{"compound": "free pair of neutral potassium and rhodium atoms", "system": "lowest-energy electronic state found", "method": "scalar-relativistic r2SCAN", "E_HOMO at R = 1.2 Å [eV]": -5.90, "E_HOMO at R = 1.3 Å [eV]": -5.61, "E_HOMO at R = 1.4 Å [eV]": -5.28, "E_HOMO at R = 1.5 Å [eV]": -4.55, "E_HOMO at R = 1.6 Å [eV]": -3.99, "E_HOMO at R = 1.8 Å [eV]": -3.18}
{"compound": "an isolated pair of neutral Ar and Ba atoms", "system": "lowest electronic state found", "method": "scalar-relativistic r2SCAN", "E_HOMO at R = 1.2 Å [eV]": -2.46, "E_HOMO at R = 1.3 Å [eV]": -2.22, "E_HOMO at R = 1.4 Å [eV]": -2.54, "E_HOMO at R = 1.5 Å [eV]": -2.11, "E_HOMO at R = 1.6 Å [eV]": -2.85, "E_HOMO at R = 1.8 Å [eV]": -2.85}
{"compound": "free pair of neutral helium and silver atoms", "system": "lowest-energy electronic state found", "method": "scalar-relativistic r2SCAN", "E_HOMO at R = 2.2 Å [eV]": -4.62, "E_HOMO at R = 2.4 Å [eV]": -4.72, "E_HOMO at R = 2.6 Å [eV]": -4.79, "E_HOMO at R = 2.8 Å [eV]": -4.83}
{"compound": "free pair of neutral carbon and chlorine atoms", "system": "lowest-energy electronic state found", "method": "scalar-relativistic r2SCAN", "E_HOMO at R = 0.1 Å [eV]": -2.96, "E_HOMO at R = 0.125 Å [eV]": -2.95, "E_HOMO at R = 0.15 Å [eV]": -2.97, "E_HOMO at R = 0.2 Å [eV]": -2.98, "E_HOMO at R = 0.25 Å [eV]": -2.18, "E_HOMO at R = 0.3 Å [eV]": -2.75}
{"compound": "an isolated pair of neutral Cr and La atoms", "system": "lowest electronic state found", "method": "scalar-relativistic r2SCAN", "E_HOMO at R = 2.2 Å [eV]": -3.52}
{"compound": "free pair of neutral neon and lanthanum atoms", "system": "lowest-energy electronic state found", "method": "scalar-relativistic r2SCAN", "E_HOMO at R = 0.5 Å [eV]": -2.80, "E_HOMO at R = 0.6 Å [eV]": -3.28, "E_HOMO at R = 0.7 Å [eV]": -3.30, "E_HOMO at R = 0.8 Å [eV]": -3.19, "E_HOMO at R = 0.9 Å [eV]": -3.07, "E_HOMO at R = 1 Å [eV]": -3.04}
{"compound": "an isolated pair of neutral S and Ge atoms", "system": "lowest electronic state found", "method": "scalar-relativistic r2SCAN", "E_HOMO at R = 0.5 Å [eV]": -2.70, "E_HOMO at R = 0.6 Å [eV]": -2.56, "E_HOMO at R = 0.7 Å [eV]": -3.00, "E_HOMO at R = 0.8 Å [eV]": -3.51, "E_HOMO at R = 0.9 Å [eV]": -3.88, "E_HOMO at R = 1 Å [eV]": -4.23}
{"compound": "free pair of neutral helium and scandium atoms", "system": "lowest-energy electronic state found", "method": "scalar-relativistic r2SCAN", "E_HOMO at R = 2 Å [eV]": -3.47, "E_HOMO at R = 2.2 Å [eV]": -3.50, "E_HOMO at R = 2.4 Å [eV]": -3.53, "E_HOMO at R = 2.6 Å [eV]": -3.55, "E_HOMO at R = 2.8 Å [eV]": -3.58, "E_HOMO at R = 3 Å [eV]": -3.60}
{"compound": "an isolated pair of neutral Cl and Sr atoms", "system": "lowest electronic state found", "method": "scalar-relativistic r2SCAN", "E_HOMO at R = 1.1 Å [eV]": -2.47, "E_HOMO at R = 1.2 Å [eV]": -2.62, "E_HOMO at R = 1.3 Å [eV]": -3.12, "E_HOMO at R = 1.4 Å [eV]": -2.93, "E_HOMO at R = 1.5 Å [eV]": -3.02, "E_HOMO at R = 1.6 Å [eV]": -2.93}
{"compound": "free pair of neutral aluminum and tin atoms", "system": "lowest-energy electronic state found", "method": "scalar-relativistic r2SCAN", "E_HOMO at R = 0.2 Å [eV]": -3.72, "E_HOMO at R = 0.25 Å [eV]": -4.01, "E_HOMO at R = 0.3 Å [eV]": -5.38, "E_HOMO at R = 0.35 Å [eV]": -3.51, "E_HOMO at R = 0.45 Å [eV]": -1.59, "E_HOMO at R = 0.5 Å [eV]": -1.80}
{"compound": "free pair of neutral gold and thallium atoms", "system": "lowest-energy electronic state found", "method": "scalar-relativistic r2SCAN", "E_HOMO at R = 1 Å [eV]": -6.74, "E_HOMO at R = 1.1 Å [eV]": -6.48, "E_HOMO at R = 1.2 Å [eV]": -5.80, "E_HOMO at R = 1.3 Å [eV]": -5.03, "E_HOMO at R = 1.4 Å [eV]": -4.42, "E_HOMO at R = 1.5 Å [eV]": -4.02}
{"compound": "free pair of neutral titanium and lead atoms", "system": "lowest-energy electronic state found", "method": "scalar-relativistic r2SCAN", "E_HOMO at R = 0.3 Å [eV]": -5.37, "E_HOMO at R = 0.35 Å [eV]": -5.43, "E_HOMO at R = 0.4 Å [eV]": -3.76, "E_HOMO at R = 0.45 Å [eV]": -3.93, "E_HOMO at R = 0.5 Å [eV]": -3.95, "E_HOMO at R = 0.6 Å [eV]": -4.26}